missing O atom near the interface of amorphous La<sub>2</sub>O<sub>3</sub> with amorphous SiO<sub>2</sub> (site in the amorphous SiO<sub>2</sub> film, 5.8 Å off interface 2, CN = 2 (Si)) was studied in r2SCAN meta-GGA (remark: one site in one model; includes a wider rearrangement of the stack; not converged with the cell's size; an unsure charge correction; the same calculation in HSE06 missed its lab check), where its Fermi level above the amorphous La<sub>2</sub>O<sub>3</sub> VBM at which charge states +2 and 0 have equal formation energy equals 2.10 eV.